DFT results

BaPd2Sb2 [P4/nmm] | r2SCAN meta-GGA | theoretical density: 8.03 g/cc | decomposition energy ΔEd (compound minus competing phases): -32 meV atom⁻¹ | cohesion energy: 3.93 eV per atom | DOS(EF): 0.51 per eV per atom
ScZrCuZn [F-43m] | r2SCAN meta-GGA | theoretical density: 6.18 g/cc | decomposition energy ΔEd (compound minus competing phases): 54 meV atom⁻¹ | cohesion energy: 4.01 eV per atom | DOS(EF): 0.70 per eV per atom
LuCu4Ga [F-43m] | r2SCAN meta-GGA | theoretical density: 9.77 g/cc | decomposition energy ΔEd (compound minus competing phases): 7 meV atom⁻¹ | cohesion energy: 4.08 eV per atom | DOS(EF): 0.08 per eV per atom
Rb3(PF6)2I [R-3c] | r2SCAN+rVV10 | theoretical density: 3.44 g/cc | cohesion energy: 4.11 eV per atom